{"compound": "Na2N2H18B12", "space_group": "P-3m1, no. 164", "system": "(10-10) slab, H-terminated, with H and NaN beneath, from the bulk band edges", "method": "HSE06", "ionization potential [eV]": 7.50}
{"compound": "C15 Ni2La", "system": "dilute solid solution of aluminum", "method": "r2SCAN", "remark": "it replaces Ni", "heat of solution at saturation [eV]": 0.64, "change of volume [Å³ per solute atom]": 8.2, "strongest binding with a neighbouring vacancy [eV]": 0.29}
{"compound": "Sn2Mo", "space_group": "P6222, no. 180", "system": "(10-10) slab, terminated by half a layer of Mo2Sn4, with Sn beneath", "method": "r2SCAN", "tensile surface stress averaged over directions [N/m]": 1.2}
{"compound": "Co16Hf6Si7", "space_group": "Fm-3m, no. 225", "system": "(110) slab, Hf2Co8Si3-terminated, with 2 Co beneath", "method": "r2SCAN", "work function [eV]": 4.41}
{"compound": "Ta2Ca4O9", "space_group": "P21/c, no. 14", "system": "substitutional W impurity at the Ta site (WTa), site 4e at 0.33 0.51 0.16", "method": "DD-RSH-CAM", "remark": "further charges may be stable", "transition level above valence band (+1/0) [eV]": 4.60, "transition level below conduction band (+1/0) [eV]": 2.45, "transition level above valence band (0/-1) [eV]": 5.32, "transition level below conduction band (0/-1) [eV]": 1.72, "transition level above valence band (-1/-2) [eV]": 5.95, "transition level below conduction band (-1/-2) [eV]": 1.09}
{"compound": "Sm2O2Se", "space_group": "P-3m1, no. 164", "system": "(0001) slab, O-terminated, with Sm beneath", "method": "r2SCAN", "remark": "4f levels left out", "tensile surface stress averaged over directions [N/m]": 4.0}
{"compound": "BeTe0.108Se0.892", "space_group": "F-43m, no. 216", "system": "substitutionally disordered alloy", "method": "r2SCAN", "mixing energy [meV/atom]": 14.7, "interaction parameter [eV per shared site]": 0.306, "density [g/cm³]": 4.36, "volume above Vegard's law [%]": 0.1}
{"compound": "α-quartz silicon(IV) oxide", "space_group": "P3221, no. 154", "system": "Ga-B pair (GaSi–BSi)", "method": "HSE06", "binding energy (positive if they attract) (Fermi level at mid-gap) [eV]": -0.99, "binding energy (positive if they attract) (Fermi level at the conduction band's bottom) [eV]": -0.99}